DFT results

Crystal & System & Functional & Remark & Result \\
\hline
bare cubic-phase TaN(100) with a distortion & inhibitor layer of ethanol (bound by EtOH → C2H5O* + ½ H2), 1.54 nm² surface unit cell & rev-vdW-DF2//r²SCAN+rVV10 & r2SCAN+rVV10 missed its lab check on layers' densities and losses; its electronic state is in doubt & reaction energy per added molecule from 0 to 0.6 per nm² -1.78 eV \\
amorphous HfO2 with 6.7 OH per nm² & inhibitor layer of (dimethylamino)dimethyl(3,3,3-trifluoropropyl)silane (bound by SiMe2(C2H4CF3)(NMe2) + H* → SiC5H10F3* + C2H7N), 1.19 nm² cell & ωB97M-V//r²SCAN+rVV10 & r2SCAN+rVV10 missed its lab check on layers' densities and losses; one patch of a glass that a learned potential made & reaction energy per added molecule from 0 to 0.8 per nm² -1.44 eV \\
Mo(110) surface covered by half a monolayer of oxygen on triply coordinated sites in a (2×1) pattern & inhibitor layer of aniline (bound by aniline → C6H6N* + ½ H2), 1.82 nm² surface unit cell & RPBE//r²SCAN+rVV10 & r2SCAN+rVV10 missed its lab check on layers' densities and losses & reaction energy per added molecule from 0 to 0.6 per nm² 0.36 eV \\
clean Cu(111) & inhibitor layer of isopropanol (bound by iPrOH → C3H7O* + ½ H2), 1.48 nm² surface unit cell & r²SCAN+rVV10 & this method missed its lab check on layers' densities and losses & reaction energy per added molecule from 0 to 0.7 per nm² -0.74 eV \\
bare Pt(111) & inhibitor layer of butylphosphonic acid (bound by BuPO3H2 → PC4H10O3* + ½ H2), 1.67 nm² cell & rev-vdW-DF2//r²SCAN+rVV10 & r2SCAN+rVV10 missed its lab check on layers' densities and losses; this form may be reached only by further steps & reaction energy per added molecule from 0 to 0.6 per nm² -0.79 eV \\
bare NiAl(110) & inhibitor layer of butanethiol (bound by BuSH → C4H9S* + ½ H2), 0.92 nm² cell & r²SCAN+rVV10 & this method missed its lab check on layers' densities and losses & reaction energy per added molecule from 0 to 1.1 per nm² -1.53 eV \\
clean TiN(100) surface & inhibitor layer of (dimethylamino)dimethyl(octyl)silane (bound by SiMe2(nOct)(NMe2) → SiC12H28N* + ½ H2), 1.78 nm² surface unit cell & RPBE//r²SCAN+rVV10 & r2SCAN+rVV10 missed its lab check on layers' densities and losses; this layer may not form & reaction energy per added molecule from 0 to 0.6 per nm² 1.83 eV \\